Simulation summary

gas-phase reaction InEt2(hmds) + NH3 → InEt(NH2)(hmds) + C2H6, hmds: bis(trimethylsilyl)amido
functional: r²SCAN-D4//PBE0-D3(BJ)
remark: not checked against measurements
ΔH_298K for the reaction: -40.4 kJ mol⁻¹